Computed values

According to PET-OMAD-S (machine-learned potential), the Hf2Te3 (11-20) surface (R-3) (10.3 Å film) has a surface energy per unit area of 0.64 J/m2.
At the DFT-r2SCAN level, GaCo2Nb2Sb (I-42d) shows a harmonic average of the effective mass of holes over crystal directions of 0.564 m_e.
At the DFT-PBEsol level, Se substituting for I in FrIBrCl (R3m) (1 in 8) shows a net spin magnetization integrated over the cell of 1 μ_B and a highest spin moment of any atom of 0.431 μ_B.
At the DFT (LDA) level, the (001) surface of aragonite (CaCO3) (15.9 Å film) shows a valence band maximum below the vacuum level of 5.37 eV.
At the TPSS level, Sb replacing Ge (site 2 of 6) in ordered Sn0.3Ge0.6Si0.1 (Cm) (1 in 18) shows a D(E) averaged from about 0.4 eV below to about 0.4 eV above EF of 0.180 states/eV per atom.
At the r2SCAN+D3(BJ) level, P substituting for N (site 3 of 4) in Sr2NbN3 (C2/c) (1 in 12) shows an energy of substitution of 0.69 eV.
According to MEAM (force field), Cr2CoNi5 (I4/mmm) has a bulk modulus B0 of 199 GPa.
According to DFT-r2SCAN, the In9Rh2 (001) surface (P2_1/c) (14.5 Å film) has a D(E) averaged from about 0.2 eV below to about 0.2 eV above EF of 0.335 states/eV per atom.
At the r2SCAN+rVV10 level, Lu substituting for Hf in tetragonal SrHfO3 (I4/mcm) (1 in 6) shows a net spin magnetization integrated over the cell of 0.980 μ_B and a highest spin moment of any atom of 0.200 μ_B.
According to DFT (LDA), a (10-10)-oriented film of CuNiSr2 (about 7 Å thick (on the ordered crystal's own axes)) has an electron work function of 3.08 eV.
According to HSE03, the NiYGe2 (001) surface (Cmcm) (6.2 Å film) has a calculated electronic band gap of 0.00 eV.
At the DFT-PBEsol level, the (110) surface of Ti3MoSi4 (Cmc21) (11.7 Å film) shows a D(E) averaged from about 0.2 eV below to about 0.2 eV above EF of 0.677 states/eV per atom.